First-principles data

Calculations on interstitially incorporated Rh in amorphous Ru<sub>70</sub>Ta<sub>30</sub> (relaxed from the largest voids, site-averaged) with RPBE on r²SCAN geometries (remark: not checked against measurements; a learned potential made the glass; other atoms move most in some hops) yield an E<sub>sol</sub>(TS) of the lowest-barrier hop, ref. bulk Rh of 1.43 eV. With rev-vdW-DF2, we obtain for vanadium on W's site beside O on Se's site in free-standing monolayer 2H-WSe2 (remark: not checked against measurements) a binding energy (> 0 is attractive) for neutral defects of 0.08 eV. With B2GP-PLYP-D3(BJ)//ωB97X-D3(BJ), we obtain for the gas-phase dissociative ionization e⁻ + GeH3(vinyl) → GeH3 + C2H3⁺ + 2 e⁻ (remark: not checked against measurements) a 0 K thermochemical threshold energy of 12.24 eV. With ωB97M-V//PBE0-D3(BJ), we obtain for the gas-phase reaction Al(OEt)3 + H2O → Al(OH)(OEt)2 + EtOH (remark: not checked against measurements; the saddle lies below the separated products; the reactants first form a complex; the barrier from the reactants' complex may be much higher) an enthalpy of activation, ΔH‡, at T = 298 K for a single step, with separated reactants as the zero of enthalpy of -64.4 kJ mol⁻¹, a ΔG‡ (298 K, 1 bar), one step, relative to separated reactants of -16 kJ mol⁻¹, a ΔG‡ (500 K, 1 bar), one step, relative to separated reactants of 17 kJ mol⁻¹ and a ΔG‡ (700 K, 1 bar), one step, relative to separated reactants of 50 kJ mol⁻¹. Calculations on a Si dangling bond (backed by two Si and one O) with Sb in place of the Si near the interface of HfO2/SiO2 on Si(001) (at a depth of 0.6 Å in Si, measured from interface 1 between its upper (001) face and SiO<sub>2</sub>) with HSE06 hybrid DFT (remark: one site in one model) yield a net spin magnetic moment in charge state 0 of 0.00 μB, a shortest bond length of the Sb atom, to O, charge state 0 of 2.014 angstrom and an intrinsic atomic orbital (IAO) partial charge of Sb in charge state 0 of 0.61 e. With HSE06 hybrid DFT, we obtain for cadmium-doped tetragonal ZrO<sub>2</sub> (space group P42/nmc) with Cd on 9.38% of its cation sites and compensating vacancies on 4.69% of its O sites (fully relaxed, single Zr<sub>29</sub>Cd<sub>3</sub>O<sub>61</sub> SQS) (remark: not checked against measurements; the tetragonal cell is distorted, and is tetragonal only on average) a shortest pseudocubic lattice parameter of 5.094 angstrom, an intermediate axis length of the pseudocubic unit cell of 5.123 angstrom and a longest pseudocubic lattice parameter of 5.141 angstrom. With HSE06 hybrid DFT, we obtain for F on O's site in amorphous In-Ga oxide (In:Ga = 1:2) (at an O site originally bonded to Ga at 1.82 Å, In at 2.10 Å, In at 2.21 Å, Fermi level at the conduction band minimum, against ½F2 and ½O2) (remark: a learned potential made the glass; not checked against measurements; one site in one model; includes a lasting rearrangement of the glass) an E<sub>f</sub> (q = -1) of 0.04 eV. Calculations on Gd–Si co-doped polar o-phase ZrO<sub>2</sub> (Pca2_1) with Gd on 6.25% and Si on 3.12% of cation sites, compensated by vacancies on 1.56% of O sites (fully relaxed, single Zr<sub>29</sub>Gd<sub>2</sub>SiO<sub>63</sub> SQS) with r²SCAN+rVV10 yield an effective coordination number around O of 3.2 and an average bond length l<sub>av</sub> of O of 2.112 angstrom. With rev-vdW-DF2//r²SCAN+rVV10, we obtain for the reaction O-H* + MoCl5 → O-MoCl4* + HCl at a full inhibitor layer of (dimethylamino)trimethylsilane (bound by SiMe3(NMe2) + H* → SiC3H9* + C2H7N; 2.7 per nm²) on amorphous Al2O3 with 7.2 OH per nm² (1.11 nm² cell) (remark: not checked against measurements; one patch of a glass that a learned potential made; the slab has a lower form) an E<sub>TS</sub> relative to the separated reactants of 0.68 eV, a transition-state energy relative to the adsorbed state of 1.26 eV, a ΔE<sub>TS</sub> = E<sub>TS</sub>(with inhibitor) − E<sub>TS</sub>(without inhibitor), best site on each surface of 1.70 eV, a reaction energy from the separated reactants to the adsorbed products of 0.39 eV and an E(separated products) − E(separated reactants) of -0.08 eV. Calculations on a freestanding (001) thin film (t = 0.64 nm) of orthorhombic RhSi (Pnma) (8-atomic-layer slab, both surfaces Si-terminated, unrelaxed spacing of 0.93 Å to the subsurface Rh layer, T = 300 K, transport along [100]) with PBEsol on rescaled r²SCAN geometries (remark: not checked against measurements) yield a width-normalized ballistic conductance at ΔE<sub>F</sub> = -0.2 eV of 2.22 G₀/nm, a width-normalized ballistic conductance at ΔE<sub>F</sub> = -0.1 eV of 2.93 G₀/nm, a width-normalized ballistic conductance at ΔE<sub>F</sub> = +0.1 eV of 2.00 G₀/nm and a width-normalized ballistic conductance at ΔE<sub>F</sub> = +0.2 eV of 1.82 G₀/nm. With HSE06 ΔSCF on r²SCAN geometries, we obtain for interstitial As in diamond cubic Si (Fd-3m) (charge -1, atom: Si with 1 As at 2.26 Å and 3 Si at 2.29 to 2.37 Å, 2.3 Å from the defect) (remark: such values missed their lab check; one k-point can split like atoms by about 0.3 eV; the frozen core may make Si's shifts 10 to 20% too large) a binding-energy shift of the Si 2p photoemission peak from its position in the defect-free material of -0.79 eV. Calculations on gaseous MgH(NMe2) (name: (dimethylamido)hydridomagnesium) with r²SCAN-D4//ωB97X-D3(BJ) (remark: not checked against measurements) yield a VIE of 7.34 eV, an adiabatic ionization energy of 7.09 eV, an electron affinity E(optimized neutral) − E(optimized anion) of 0.46 eV and a VDE (anion) of 0.97 eV.